With r2SCAN+rVV10, we obtain for GaSCl [Pca21] a lowest optical vibration at Γ of 59 cm⁻¹, a highest vibration at Γ, with the longitudinal shift of 429 cm⁻¹ and a static permittivity across the layers of 4.42. With r2SCAN+rVV10, we obtain for SrY2S4 [Pnma] a density-of-states mass of the electrons of 0.63 mₑ, a density-of-states mass of the holes of 1.41 mₑ, an electrons' least distance to the next band, among the states near their edge of 0.25 eV, an electron mass in the lightest direction of 0.34 mₑ, an electron mass in the heaviest direction of 1.13 mₑ and a distance from the electrons' edge to the other spin's of 0.00 eV. Calculations on NiAsO₃ [P3̄1m] with r2SCAN+U, Reuss's bound at 300 K yield a Reuss bulk modulus at 300 K by r2SCAN+U of 96.9 GPa. With r²SCAN, we obtain for HfNbP [P6̄2m] a formation energy of -1.00 eV per atom. Calculations on Mg2In2Se5 [P-3m1] with r2SCAN+rVV10 yield a density of 4.86 g/cm³, an energy above competing phases of 11 meV/atom and a cohesive energy of 3.52 eV/atom. With Meep, on r2SCAN, we obtain for SnTaS₂ [P6₃/mmc] (gap: HSE06, wavelength: 248, period: 100, width: 30, height: 200) (remark: a lower bound) a wire-grid extinction ratio at 248 nm of 64.9 dB. Calculations on BaSiF6 [R-3m] with r²SCAN yield a density of 4.44 g/cm³, an energy above competing phases of -159 meV/atom and a cohesive energy of 5.34 eV/atom. In experiments on it, the density is 4.279 g/cm³ (listed as specific gravity). With r²SCAN, we obtain for FeCo5 [P-3m1] a volume of 11.1 Å³ per atom.